rhombohedral LaWN$_{3}$ was studied in r²SCAN (remark: without LO-TO splitting), where its ω$_{max}$(Γ) equals 983 cm-1. Within r2SCAN+rVV10, Cu2In2Te3S in C2 (remark: without LO-TO splitting) is found to have an ω$_{max}$(Γ) of 285 cm-1. Li$_{3}$IrH$_{6}$ in Pnma, no. 62 was studied in r²SCAN (remark: has imaginary modes; without LO-TO splitting), where its ω$_{max}$(Γ) equals 2233 cm-1. SrAu2GeSe4 in I222 was studied in r2SCAN+rVV10 (remark: without LO-TO splitting), where its ω$_{max}$(Γ) equals 271 cm-1. Within r2SCAN+rVV10, Cs$_{3}$SbS$_{4}$ in Pnma, no. 62 (remark: without LO-TO splitting) is found to have an ω$_{max}$(Γ) of 394 cm-1. Na3GeTe3 in P21/c was studied in r2SCAN+rVV10 (remark: without LO-TO splitting), where its ω$_{max}$(Γ) equals 273 cm-1. SrHfSi2O7 in C2 was studied in r²SCAN (remark: without LO-TO splitting), where its ω$_{max}$(Γ) equals 984 cm-1. Within r²SCAN, Sr2ZnN2 in I4/mmm (remark: without LO-TO splitting) is found to have an ω$_{max}$(Γ) of 670 cm-1. Sr$_{5}$NbN$_{4}$F$_{2}$ in Amm2, no. 38 was studied in r²SCAN (remark: has imaginary modes; without LO-TO splitting), where its ω$_{max}$(Γ) equals 758 cm-1. Ca2TaWN5 in Cmc21 was studied in r²SCAN (remark: without LO-TO splitting), where its ω$_{max}$(Γ) equals 937 cm-1. Rb$_{3}$NiO$_{2}$ in P4$_{2}$/mnm, no. 136 was studied in r2SCAN+rVV10 (remark: without LO-TO splitting), where its ω$_{max}$(Γ) equals 674 cm-1. Au2O3 in Fdd2 was studied in r²SCAN (remark: without LO-TO splitting), where its ω$_{max}$(Γ) equals 619 cm-1.